{"compound": "Ti3Zn2N", "space_group": "P4132", "method": "PET-MAD-S 1.6 (machine-learned potential)", "polycrystalline longitudinal sound velocity [km s⁻¹]": 6.900, "polycrystalline shear wave velocity [km s⁻¹]": 4.067, "Debye temperature derived from elastic moduli [K]": 569.0}
{"compound": "SrNi2Ge2", "space_group": "I4/mmm", "system": "(101) surface, 11.5 Å film", "method": "HISS", "calculated energy gap [eV]": 0.00, "experimental value": "bulk SrNi2Ge2 (ThCr2Si2 type, I4/mmm): band gap 0 eV (a metal, no gap)"}
{"compound": "double perovskite Sc2MnNiO6", "system": "neutral point defect v_{Ni}, 40-atom cell", "method": "r2SCAN", "remark": "not the ground state", "total magnetization of the cell [μ_B]": 16, "max. atomic spin moment m_s [μ_B]": 2.728}
{"compound": "Mg8ScPt6", "space_group": "R-3", "system": "neutral C interstitial, 30-atom cell", "method": "r2SCAN", "maximum host-atom displacement Δr_max [Å]": 0.306}